First-principles data

TaFeO₄ (I4₁md, tetragonal)
functional: HSE06, on the structure from r2SCAN+U, of the electrons alone, at long wavelengths
refractive index anisotropy (Δn): 0.104
refractive index n: 2.287

aragonite-type BaCO₃
functional: HSE
ε(0): 7.9
measured: static permittivity = 8.53 (291 K, at 200 kHz)

CdSmCsTe₃ (Cmcm, orthorhombic)
functional: HSE06 with spin-orbit coupling where it matters, averaged at 300 K, over all directions
remark: without spin-orbit coupling
⟨mh*⟩ (HSE06): 0.49 m0

Li4Te (R-3m)
functional: r2SCAN+rVV10
density: 2.59 g/cc
cohesive energy of the solid: 2.42 eV per atom
Fermi-level density of states: 0.198 per eV per atom

NbBi₂NaO₆ (Pa3̄, cubic), (111) face
functional: r2SCAN+U
remark: perhaps lowered by a distortion
specific surface energy: 0.67 J/m^2

GaNaO₂ (Pna2₁, orthorhombic), temperature: 300
functional: Boltzmann equation in the hybrid HSE06
orientationally averaged κph at T = 300 K from the BTE with HSE06 force constants: 9.86 W m⁻¹ K⁻¹
lattice contribution to the thermal conductivity at 300 K, minimized over direction (Boltzmann equation, HSE06 hybrid functional): 8.65 W m⁻¹ K⁻¹
lattice thermal conductivity anisotropy ratio κ_max/κ_min at 300 K (BTE, HSE06): 1.24
HSE06-BTE average phonon linewidth normalized by frequency at 300 K: 1.79 %
relative coherence contribution to the lattice thermal conductivity at 300 K (BTE, HSE06): 4.04 %

TiZnCuCsSe₄ (P2, monoclinic)
functional: HSEsol
atomic volume: 30.7 Å³ per atom

Sc3ZnAl7Ge (Cmcm)
functional: phonons alone in r2SCAN, at 300 K
electron mean free path λ at 300 K (r2SCAN): 10.3 nm

ordered Ba₀.₅Ca₀.₅CdSnP₂ (R3m, rhombohedral)
functional: HSE
calculated smallest direct gap: 0.46 eV

In₄Te₂S (Pnnm, orthorhombic)
functional: r2SCAN+rVV10
density: 5.87 g/cc
cohesive energy of the solid: 3.09 eV per atom

half-Heusler RuZrTe
functional: HSE
calculated smallest direct gap: 1.82 eV

KH (Fm-3m)
functional: r²SCAN
ΔEf: -0.29 eV per atom
measured: formation enthalpy = -57.7 kJ/mol (fcc)